DFT results

HoScO3 (Pnma) / r2SCAN shifted to the HSE06 gap / refractive index in the long-wavelength limit: 1.99 / high-frequency dielectric constant: 3.96 / refractive index at 589 nm: 2.02 / birefringence Δn at long wavelengths: 0.050 / 589 nm birefringence: 0.053 / V-number: 46
C9H5BrO2 (P21) / r2SCAN+rVV10 / elastic constant C44: 6.7 GPa / elastic constant C55: 2.6 GPa / elastic constant C66: 9.0 GPa / elastic constant C15: 0.1 GPa / elastic constant C25: -0.5 GPa / elastic constant C35: 1.9 GPa
Na4Ce2Cl9 (P-3c1) / r2SCAN+U / distance between the nearest sodium and chlorine atoms: 2.78 angstrom / distance between the nearest cerium and chlorine atoms: 2.80 angstrom
YRhB4 (Pbam) / r2SCAN / R at λ = 450 nm: 43 % / R at λ = 550 nm: 41 % / R at λ = 633 nm: 43 % / R at λ = 650 nm: 43 %
CrZrF6 (I4/mmm) / r2SCAN+U / electron band mass: 1.80 m_0
Y2NiIr3 (R-3m) / r2SCAN / Vzz at the Y nucleus: -0.66 ×10²¹ V/m² / ηQ(Y): 0.00 / Vzz at the Ni nucleus: -0.93 ×10²¹ V/m² / ηQ(Ni): 0.00 / absolute value of the nuclear quadrupole coupling constant of nickel: 3.63 MHz / highest NQR transition frequency for Ni: 1.81 MHz
CaRh2TeO6 (R3) / r2SCAN / in-plane (ab) hole effective mass: 2.8 m_0 / m*h,∥c: 7.4 m_0
Y6AuP2Se3 (C2/m) / r2SCAN / imaginary part of the interband dielectric function at 0.5 eV: 44 / imaginary part of the interband dielectric function at 0.75 eV: 33 / imaginary part of the interband dielectric function at 1 eV: 22 / imaginary part of the interband dielectric function at 1.25 eV: 14 / imaginary part of the interband dielectric function at 1.5 eV: 8.1 / imaginary part of the interband dielectric function at 2 eV: 4.9
Ca2PtZn7 (P-4m2) / r2SCAN / imaginary part of the interband dielectric function at 3 eV: 4.5 / imaginary part of the interband dielectric function at 5 eV: 5.2
Zr3Ti2Sn3 (P63/mcm) / r2SCAN / 4d orbital population per Zr atom (occupied states): 3.1 / barycentre of the filled part of the Zr 4d band referenced to the Fermi energy: -1.74 eV / 3d orbital population per Ti atom (occupied states): 2.9 / barycentre of the filled part of the Ti 3d band referenced to the Fermi energy: -1.30 eV / 5s orbital population per Sn atom (occupied states): 1.3 / barycentre of the filled part of the Sn 5s band referenced to the Fermi energy: -8.06 eV
Mn2IrSi (I-4m2), Ir-193 Moessbauer spectrometry / r2SCAN / Ir isomer shift δ (vs. Ir metal): 0.21 mm/s
CeUO5 (C2/c) / r2SCAN shifted to the HSE06 gap + SOC / index of refraction for c-polarized light (589 nm): 2.16 / index of refraction for b-polarized light (589 nm): 2.31 / refractive index along a* (λ = 589 nm): 2.45